Computed values

Within HSE06 hybrid DFT, a neutral phosphorus vacancy (V<sub>P</sub>) in monoclinic K<sub>3</sub>BP<sub>2</sub> (space group C2/c) (24 atoms/cell) is found to have a mean outward shift of the defect site's first shell of neighbours of -0.606 Å and a largest shift of a host atom of 0.678 Å. A neutral Au vacancy (next to 8 Au and 4 Pd) in PdAu6Cu (space group P4/mmm) (32-atom cell) was studied in r2SCAN meta-GGA, where its mean outward shift of the defect site's first shell of neighbours equals -0.046 Å and its largest shift of a host atom equals 0.057 Å.